Simulation summary

compound & space group & case & theory & calculated band gap [eV] & observed \\
\hline
zinc indium gallium germanide (Zn$_2$In$_2$GaGe) & P$\bar{1}$, No. 2 & ordering with P$\bar{1}$ symmetry, 67% of pairs unlike & HSE06 & 0.0 & - \\
C4H5N3O5 & P-1 & -0.75% biaxial strain in the (001) plane & rVV10 & 2.4 & - \\
SrAu$_2$SiS$_4$ & I222, No. 23 & - & r2SCAN & 1.3 & - \\
sodium copper selenide (NaCuSe) & Cmme, No. 67 & (001)-plane biaxial strain: +2% & DD-r2SCANH & 3.4 & - \\
YAuOS & Cmme, No. 67 & +2% biaxial (001) strain at constant perpendicular cell length & r2SCAN & 0.9 & - \\
hcp Kr & P63/mmc & at 1.5 GPa & r2SCAN+D3(BJ) & 8.2 & Kr (solid) at ambient pressure: band gap 11.6 eV (direct) \\
WPt4Ag3 & I4/mmm & - & HSE06 & 0.0 & - \\
La$_2$AgAs$_2$O & C2/m, No. 12 & - & GAM & 0.2 & - \\